Calculated properties

compound & space group & method & calculated E$_{g}$ [eV] \\
\hline
ilmenite-type ZnGeO3 & R-3 & DD-r2SCANH & 5.65 \\